Formula & Symmetry & Case & Method & Remark & Result \\
\hline
BeZn4S5 & R3m & Ga substituting for Zn (site 1 of 4), 1 in 12 & DFT (r2SCAN) & - & length of lattice vector a 3.745 angstrom; unit cell dimension c 46.52 angstrom; mean distance between the dopant and its 4 nearest neighbours 2.453 angstrom; relative change in volume per atom 1.475 % \\
ScFeAl2 & P4/mmm, #123 & - & DFT (r2SCAN) & - & density of states within about 0.2 eV of the Fermi energy 0.417 states/eV per atom; average v_F 4.287 10⁵ m/s; spin polarisation in the vicinity of the Fermi level 5.19 %; maximum local spin moment 2.341 μ_B \\
In5Ga3P4As4 & Cm, #8 & neutral Ga vacancy (V_Ga) (site 3 of 3), 32-atom cell & hybrid DFT (HSE06) & doubtful: a hybrid seldom loses a moment, so this one has probably kept a false state from its start & computed maximum gap around the Fermi energy 0.655 eV; computed HOMO-LUMO gap 0.000 eV; total spin moment m_s of the cell 0.000 μ_B; maximum local spin moment 0.000 μ_B \\
SrPtO3 (11-20) & R-3, #148 & 11.1 Å film & DFT (r2SCAN) & - & mean NN distance 2.070 angstrom; height difference between the highest and lowest nuclei in the film 10.36 angstrom; shortest interatomic contact 1.882 angstrom \\
Cd2MgZn3O6 & Cm & - & DFT (PBEsol) & - & conduction-band effective mass 0.13 m_0 \\
W9Tl2Si16 & P1 & far pair & PET-MAD-S 1.6 (machine-learned potential) & - & binding energy E_b of the defect pair (negative for attraction) -0.290 eV \\
VFePtPd & I-4m2, #119 & neutral Pt vacancy (Vac_Pt), 32-atom cell, from the pure elements & BEEF-vdW & doubtful: it includes the strain energy of another functional's geometry & formation energy 2.36 eV \\
V2FePt3 (010) & Cmmm, #65 & 17.0 Å film & r2SCAN+rVV10 & not the ground state; doubtful & magnetic moment per atom 0.64 μB per atom \\